Calculated properties

With r2SCAN+rVV10, we obtain for the Wulff shape of non-polar orthorhombic (Pbcn) HfO2 (with water at a chemical potential of -1.5 eV from a free molecule's energy at 0 K, built from the faces (001), (010), (011), (100), (101), (110), (111)) (remark: not checked against measurements) an area share of the (101) faces of 0.0 %.